Hf2Rh in #139, in the Ti2Rh lattice | WC | electronic density of states near the Fermi level (within about 0.2 eV) 0.546 states/eV per atom | average v_F 4.378 10⁵ m/s
TaWN in #129 | r2SCAN | electronic density of states near the Fermi level (within about 0.2 eV) 0.252 states/eV per atom